Computed values

Q: What does DFT-HSE06 give for Pt8 V1(110) in I4/mmm, no. 139 (thickness t = 17.6 Å)?
A: The mean density of states in a window of roughly ±0.2 eV centred on EF is 0.782 states/eV per atom.